Computed values

## H-covered Si(001)-2×1, reaction SnCl2(g) + H* → SnHCl2* (insertion in a surface bond) at a surface Ge atom next to Si, 2.36 nm² cell
r²SCAN+rVV10 results
length of the new Sn-Ge bond in the product: 2.60 Å
length of the new Sn-H bond in the product: 1.72 Å